Compound & Space group & Method & Remark & net spin moment [μB per atom] \\
\hline
tetragonal GdAlSi & #109 & DFT (r2SCAN) & - & 0.00 \\
tetragonal Tm5Rh4Si10 & #127 & DFT (r2SCAN) & 4f moments left out & 0.00 \\
rhombohedral MgZnTi2O6 & #146 & DFT (r2SCAN) & - & 0.00 \\
orthorhombic V5Ge & #65 & DFT (LDA) & - & 0.00 \\